Simulation summary

gaseous LaMe3; PBE0-D3(BJ); La-L bond length (L bound through C): 2.460 Å; intrinsic atomic orbital (IAO) charge of the central La atom: 1.25 e; Bader charge of the central La atom: 1.88 e
gaseous LaEtCl2, name: dichloro(ethyl)lanthanum; ωB97X-D3(BJ); centre-to-ligand La–C distance: 2.441 Å; centre-to-ligand La–Cl distance: 2.620 Å; smallest angle subtended at lanthanum by its carbon and chlorine neighbours: 113 degrees; largest carbon–lanthanum–chlorine bond angle: 114 degrees; chlorine–lanthanum–chlorine angle: 125 degrees
gaseous LaMe⁺, doublet, cation of: methyllanthanum; ωB97X-D3(BJ); interatomic distance d(La-C): 2.367 Å
gaseous LaEtCl2⁺, doublet, cation of: dichloro(ethyl)lanthanum; ωB97X-D3(BJ); centre-to-ligand La–C distance: 2.778 Å; centre-to-ligand La–Cl distance: 2.522 Å; smallest angle subtended at lanthanum by its carbon and chlorine neighbours: 105 degrees; largest carbon–lanthanum–chlorine bond angle: 107 degrees; chlorine–lanthanum–chlorine angle: 114 degrees